DFT results

At the r²SCAN level, a near-interfacial O_i defect in the SiO2-on-4H-SiC(1-100) structure (interface 2, site 5.5 Å inside 4H-SiC, bonding (1C, 1Si) at 0 and 4Si at -2) (remark: one site in one model; a metastable level in HSE06; its depth differs with its charge; the same calculation in HSE06 missed its lab check) shows a transition level above valence band of 4H-SiC (-1/-2) of 1.16 eV.